First-principles data

DFT (r2SCAN) run on trigonal Cu2Pt3Pd (P-3m1), (10-11) surface plane, outermost layer a half layer of Pt, subsurface PdCu2 finished: surface energy γ = 2.02 J/m2